Computed values

crystal & space group & case & functional & DOS within ~0.4 eV of EF [states/eV per atom] \\
\hline
cubic CoGaSn & #216 & substitutional zinc on the gallium site, 1 in 8 & HSE06 & 0.482 \\